DFT results

r²SCAN gives a neutral Ge vacancy (site 1 of 2) in Ge2Si5C5Sn2 [R3m, no. 160] (42-atom supercell) an average displacement of first-nearest-neighbor atoms away from the defect site of -0.358 Å and a maximum atomic displacement in the host lattice of 0.483 Å. r²SCAN predicts that Sn substituting for Bi in K2AgBi [Cmcm, no. 63] (1 out of 8) has a calculated largest E_g near the Fermi energy of 0.467 eV and a calculated energy separation between the highest filled and lowest empty states of 0.276 eV. HSE06 gives a neutral S vacancy (site 6 of 9) in a sheet of W2Mo3S9Se (30-atom cell, from the pure elements) a formation energy of 3.08 eV. HSE06 predicts that Cr substituting for Ta in double perovskite strontium aluminum tantalate (1 out of 4) (remark: doubtful) has a calculated largest E_g near the Fermi energy of 1.667 eV. mBEEF gives a neutral Hg vacancy in Cd2HgZnSe4 [Amm2, no. 38] (supercell size: 32 atoms, reference: pure elements) (remark: doubtful: it includes the strain energy of another functional's geometry) a formation energy of 2.34 eV. TPSS predicts that SnGe [Cm, no. 8] (remark: doubtful: it includes the strain energy of another functional's geometry) has a ΔH_f of 0.05 eV per atom. WC predicts that Be substituting for B (site 1 of 2) in GaAlBP3 [P3m1, no. 156] (1 out of 6) has a calculated largest E_g near the Fermi energy of 0.850 eV and a calculated energy separation between the highest filled and lowest empty states of 0.000 eV. WC gives the (100) face of GaAl2P2Sb [I-4m2, no. 119] (8.0 Å thick) (remark: doubtful: it includes the strain energy of another functional's geometry) an E_surf of 0.73 J/m2. r²SCAN predicts that Fe4Co [P-3m1] has a mean density of states in a window of roughly ±0.4 eV centred on E_F of 1.395 states/eV per atom. r2SCAN+rVV10 gives La3Pt3Ge [P-1, no. 2] a mean density of states in a window of roughly ±0.4 eV centred on E_F of 0.704 states/eV per atom. r²SCAN gives the (001) face of ZrNiGe [P4/nmm, no. 129] (12.8 Å thick) an average nearest-neighbor distance ⟨d_NN⟩ of 2.552 Å, a height difference between the highest and lowest nuclei in the film of 10.13 Å and a shortest interatomic distance of 2.461 Å. PBEsol predicts that Ti substituting for Zn in β-zinc molybdenum oxide (1 out of 4) has a substitution energy of -3.15 eV. PBEsol gives the (100) face of TbPd2Ge2 [I4/mmm, no. 139] (8.4 Å thick) an E_surf of 1.41 J/m2. MACE-MPA-0 (machine-learned potential) gives the (010) face of RbBa2TaO5 [Immm, no. 71] (12.9 Å thick) an E_surf of 0.70 J/m2. MACE-MPA-0 (machine-learned potential) gives a neutral S vacancy (site 1 of 4) in Cd4HgS4Se [Cm, no. 8] (supercell size: 30 atoms, reference: pure elements) a formation energy of 2.64 eV. r²SCAN gives a neutral Mg-on-Pt antisite in Mg3Pt3Al2 [P63/mcm] (32-atom cell) an average displacement of first-nearest-neighbor atoms away from the defect site of 0.086 Å and a maximum atomic displacement in the host lattice of 0.219 Å. r2SCAN+D3(BJ) gives Sb4Se3Te3 [Cm, no. 8] a calculated largest E_g near the Fermi energy of 0.356 eV and a calculated energy separation between the highest filled and lowest empty states of 0.356 eV. In the lab, Sb2Se1.5Te1.5 (alloy) shows an optical gap of 0.09 eV (optical properties). r2SCAN+rVV10 predicts that the (100) face of Nb6WPd [I4/mmm, no. 139] (11.4 Å thick) has an E_surf of 2.70 J/m2. v2-sregTM gives V2Ni3 [Cmcm, no. 63] a calculated band gap of 0.00 eV. PET-OMAD-S (machine-learned potential) gives ScRh2Si2 [I4/mmm, no. 139] (remark: without LO-TO splitting) a highest Γ-point phonon frequency of 518 1/cm. r²SCAN gives a neutral Ca-on-Si antisite in CaCu6Si2 [P4/mmm, no. 123] (supercell size: 36 atoms, reference: pure elements) (remark: doubtful) a formation energy of 3.30 eV. rVV10 predicts that a sheet of Ge3Te4 [R-3m] (1 layer) has an E_vac − E_F of 5.07 eV. revM06 predicts that Cu4InGaAl2S8 [Amm2, no. 38] has a median of the energy distribution of optical transitions of 9.084 eV. HSE12s predicts that a slab cut parallel to the (110) plane of V2Mo (ca. 11 Å thick, outermost vanadium exchanged for niobium) has an E_vac − E_F of 4.87 eV.